First-principles data

According to WC, Sr₂AlO₄ (space group I4/mmm, No. 139) has a cell volume per atom of 12.7 Å3/atom.